With PBEsol, we obtain for Zr2CAs (R3m) a phonon-limited resistivity at 300 K of 56.3 μΩ cm. With r2SCAN, we obtain for CaCuGeSi2 (I4mm) (on the lattice of CaPtGeSi2) a phonon-limited resistivity at 300 K of 25.0 μΩ cm.